DFT results

When CdGeMg [I-4m2] is calculated with SevenNet-0 (machine-learned potential) (remark: doubtful: it relaxed to a cell whose proportions differ from the given one's by over 8%; without LO-TO splitting), the ω_max(Γ) is 249 cm-1.
We ran MACE-MPA-0 (machine-learned potential) on Co2FeNi3 [P2/m] and found that its bulk elastic modulus is 209 GPa.
When SSe3Zr2 [Cm] (ε_biax = -0.5% in the (100) plane) is calculated with GFN1-xTB (tight binding) (remark: doubtful: it relaxed to a cell whose proportions differ from the given one's by over 8%), the volume is 23.6 Å³/atom.
When AuNaO8Re2 [I-4] is calculated with PBEsol (remark: doubtful), the directional harmonic mean hole mass ⟨1/m_h*⟩⁻¹ is 3.038 m_0.
When Ge5PbSi3Sn [P1] is calculated with HSE06, the calculated minimum direct band gap is 0.984 eV.
When Ta3Fe2IrC [Fd-3m] is calculated with PBE, the ΔE_f is -0.43 eV atom⁻¹.
We ran PBE on HgP2 [P21/c] and found that its volume is 24.0 Å³/atom.
We ran PBE on copper sulphate [I-4] and found that its maximum local spin moment is 0.625 Bohr magnetons. Experiment gives CuSO4 (CuSO4 type, Pnma) an ordered moment of 0.8 μB (for Cu, neutron diffraction).
When PdPtSi2 [P21/m] is calculated with SCAN (remark: doubtful: it includes the strain energy of another functional's geometry), the ΔE_f is -0.72 eV atom⁻¹.
We ran HSE06 on a 2D form of molybdenum(IV) telluride and found that its conduction band minimum below the vacuum level is 3.63 eV.
When Ta2NbSi6 [C222] is calculated with PBEsol, the volume is 14.3 Å³/atom.
We ran PBEsol on BaO6PbTi2 [Amm2] and found that its ΔE_f is -2.77 eV atom⁻¹.
When a 2D form of HfS4V (uniaxial strain of -1.6% in the sheet plane, transverse to the shortest primitive vector) is calculated with HSE06, the calculated band gap E_g is 0.00 eV.
We ran LDA on SnGeC14 [P-4m2] (remark: doubtful) and found that its CBM effective mass is 0.46 m_0.
When sodium ferrite [C2/m] is calculated with r2SCAN (remark: doubtful), the maximum local spin moment is 4.070 Bohr magnetons. Measurements on NaFeO2 (β, Pna21) find an ordered moment of 4.2 μB (for Fe, 290 K).
We ran CHGNet 0.3.0 (machine-learned potential) on lead zirconium oxide [P4mm] (ε_biax = -1.5% in the (100) plane) and found that its E_strain is 4.003 meV/atom and its mean biaxial stress (tension positive) is -2.854 GPa.